Simulation summary

r²SCAN's bands with HSE06's correction to the gap (with spin-orbit coupling) run on TiNb3O6 in R-3, temperature: 300, carriers: holes, doping: 19 finished: computed band gap with spin-orbit coupling = 1.39 eV
HSE06 run on Ba8HfTi7O24 in I4mm finished: computed band gap with spin-orbit coupling = 3.39 eV, density = 6.34 g/cm³, energy above competing phases = 6 meV/atom
r²SCAN's bands with HSE06+D3's correction to the gap (with spin-orbit coupling) run on chalcopyrite magnesium germanium arsenide, temperature: 900, carriers: electrons, doping: 19 finished: computed band gap with spin-orbit coupling = 1.73 eV
r²SCAN+U run on CaCu2O4 in I41/a, temperature: 300, carriers: holes, doping: 19 finished: computed band gap with spin-orbit coupling = 1.02 eV